| Crystal | Case | Method | Remark | Shortest bond length Cl-F [Å] | Longest bond length Cl-F [Å] | Height above the adsorbate-free surface's top heavy atom [Å] |
|---|---|---|---|---|---|---|
| monoclinic HfO2 (-111) surface after fluorination (18.3 × 10¹⁴ F atoms/cm²) | Cl atom (in a molecule with no bond to the surface; bonded to 2 F) of intact adsorbed ClF3, θ = 0.76 nm⁻² | r2SCAN+rVV10 | the surface is metastable, as it has a lower form; partly dissociated, with a bond stretched by over 18%; a bond of the surface opens | 1.60 | 1.63 | 1.2 |